Calculated properties

Within hybrid DFT (HSE06), orthorhombic BiCd₂O₆As in Cmc2₁ is found to have a calculated least direct gap of 3.75 eV.
Within r²SCAN+rVV10, KNiVF5 in C2/m is found to have an energy of formation of -2.77 eV/atom.
cubic Fe₄HfY in F4̄3m was studied in DFT (r2SCAN), where its largest atomic moment equals 2.53 μB, its magnetisation equals 0.88 T and its size of the spin polarisation at Fermi level equals 0.0 %.
monoclinic Ti₄ScS₅ in C2 was studied in DFT (r2SCAN), where its bulk modulus equals 137 GPa.
Within PET-MAD, harmonic (on a structure that the potential relaxed and DFT didn't), tetragonal PbNa₂SiO₅ in P4/nmm is found to have a lowest optical phonon at Γ (negative if imaginary) by a learned potential of 77 cm⁻¹, a highest phonon at Γ without the LO shift by a learned potential of 974 cm⁻¹, a lowest phonon among the waves that double the cell (negative if imaginary) by a learned potential of 60 cm⁻¹, a most imaginary phonon (negative, or 0 if there is none) by a learned potential of 0 cm⁻¹, a top of the phonon spectrum by a learned potential of 988 cm⁻¹ and a mean phonon frequency by a learned potential of 369 cm⁻¹.
Cu2MnSnSe4 in I-4 was studied in DFT (r2SCAN), where its density equals 5.40 g/cm³, its energy above competing phases equals 10 meV/atom and its cohesive energy equals 3.54 eV/atom. In experiments on Cu2MnSnSe4 (tetragonal, I-42m), the density is 5.43 g/cm³ (X-ray density).
orthorhombic Co₂MoVB₆ in Amm2 was studied in DFT (PBE), where its shear modulus equals 191 GPa and its Young's modulus equals 473 GPa.
Within DFT (r2SCAN), Mg2Pd3AgCd2 in P4/mmm is found to have a net moment of 0.00 μB/atom.
triclinic CoCuRb₃O₅ in P1 was studied in DFT (r2SCAN), where its largest atomic moment equals 2.76 μB, its magnetisation equals 0.00 T and its lead of parallel spins over the best other order equals -311 meV per magnetic atom.
orthorhombic MnNpB₄ in Cmmm was studied in DFT (r2SCAN), where its density equals 9.44 g/cm³ and its cohesive energy equals 5.96 eV/atom.
tetragonal Mo₂Fe₂Ac₃O₁₃ in I4/mmm was studied in r²SCAN+U, where its energy of formation equals -2.65 eV/atom.
Within DFT (PBE), monoclinic AlLi₅S₄ in P2₁/m is found to have a volume of 16.8 Å³/atom.